First-principles data

crystal, symmetry, theory, result
Tl2HgSiSe4, "I-42m, No. 121", "the study of doping limits (r2SCAN+rVV10, against HSE06's band edges)", n-type doping limit below the conduction-band bottom 0.341 eV
InAsSe, Pnma, "the study of doping limits (r2SCAN+rVV10, against HSE06's band edges)", n-type doping limit below the conduction-band bottom -0.09 eV; p-type doping limit above the valence-band top -0.11 eV
Sc3AlO6, "R-3, No. 148", "the study of doping limits (r2SCAN, against HSE06's band edges)", n-type doping limit below the conduction-band bottom 0.338 eV; p-type doping limit above the valence-band top 0.93 eV
CdInSbTe, "R3m, No. 160", "the study of doping limits (r2SCAN+rVV10, against HSE06's band edges)", n-type doping limit below the conduction-band bottom -0.26 eV; lower doping limit -0.26 eV
Cu2ZnSnS4, I-4, "the study of doping limits (r2SCAN, against HSE06's band edges)", n-type doping limit below the conduction-band bottom 0.47 eV; p-type doping limit above the valence-band top 0.21 eV
diphosphorus triselenide, "P21/c, No. 14", "the study of doping limits (r2SCAN+rVV10, against HSE06's band edges)", n-type doping limit below the conduction-band bottom 0.335 eV
MgCdTeSe, "R3m, No. 160", "the study of doping limits (r2SCAN+rVV10, against HSE06's band edges)", n-type doping limit below the conduction-band bottom -0.13 eV; p-type doping limit above the valence-band top -0.41 eV
ZnInAsSe, "R3m, No. 160", "the study of doping limits (r2SCAN+rVV10, against HSE06's band edges)", n-type doping limit below the conduction-band bottom -0.041 eV
Sb2Se2S, R-3m, "the study of doping limits (r2SCAN+rVV10, against HSE06's band edges)", n-type doping limit below the conduction-band bottom 0.024 eV; p-type doping limit above the valence-band top -0.42 eV
ilmenite cadmium metatitanate, "R-3, No. 148", "the study of doping limits (r2SCAN, against HSE06's band edges)", n-type doping limit below the conduction-band bottom 0.88 eV; p-type doping limit above the valence-band top 1.70 eV
Y3NTe3, "P21/c, No. 14", "the study of doping limits (r2SCAN, against HSE06's band edges)", n-type doping limit below the conduction-band bottom -0.41 eV
chalcopyrite silver gallium ditelluride, -, "the study of doping limits (r2SCAN, against HSE06's band edges)", n-type doping limit below the conduction-band bottom 0.319 eV; p-type doping limit above the valence-band top -0.31 eV
Cu2CdGeSe3S, Cm, "the study of doping limits (r2SCAN, against HSE06's band edges)", n-type doping limit below the conduction-band bottom 0.282 eV; p-type doping limit above the valence-band top 0.09 eV
LiAl2Te3I, "Cm, No. 8", "the study of doping limits (r2SCAN+rVV10, against HSE06's band edges)", n-type doping limit below the conduction-band bottom 1.01 eV; p-type doping limit above the valence-band top 0.38 eV
BaCaZnP2, "Cmc21, No. 36", "the study of doping limits (r2SCAN+rVV10, against HSE06's band edges)", n-type doping limit below the conduction-band bottom -0.38 eV; p-type doping limit above the valence-band top -0.33 eV
Sr4TiN4, "P-1, No. 2", "the study of doping limits (r2SCAN, against HSE06's band edges)", n-type doping limit below the conduction-band bottom -0.33 eV; p-type doping limit above the valence-band top 0.33 eV
dibismuth trisulfate, "C2/c, No. 15", "the study of doping limits (r2SCAN, against HSE06's band edges)", n-type doping limit below the conduction-band bottom 2.11 eV; p-type doping limit above the valence-band top 1.78 eV
Cu2InGaTe4, "I-4, No. 82", "the study of doping limits (r2SCAN, against HSE06's band edges)", n-type doping limit below the conduction-band bottom 0.424 eV; p-type doping limit above the valence-band top -0.30 eV
Al4GeO8, C2/m, "the study of doping limits (r2SCAN, against HSE06's band edges)", n-type doping limit below the conduction-band bottom 2.21 eV; p-type doping limit above the valence-band top 1.79 eV
DySbTe3, "R3m, No. 160", "the study of doping limits (r2SCAN+rVV10, against HSE06's band edges)", n-type doping limit below the conduction-band bottom 0.50 eV; p-type doping limit above the valence-band top -0.26 eV
barium aluminum oxide, "P6322, No. 182", "the study of doping limits (r2SCAN, against HSE06's band edges)", n-type doping limit below the conduction-band bottom -0.33 eV
hexagonal GST147, -, "the study of doping limits (r2SCAN+rVV10, against HSE06's band edges)", n-type doping limit below the conduction-band bottom 0.53 eV; p-type doping limit above the valence-band top -0.08 eV
Pr3Si2S8Br, C2/c, "the study of doping limits (r2SCAN, against HSE06's band edges)", n-type doping limit below the conduction-band bottom 0.71 eV; p-type doping limit above the valence-band top 0.67 eV
MgGa2Se2S2, "R-3m, No. 166", "the study of doping limits (r2SCAN+rVV10, against HSE06's band edges)", n-type doping limit below the conduction-band bottom -0.14 eV; p-type doping limit above the valence-band top 0.61 eV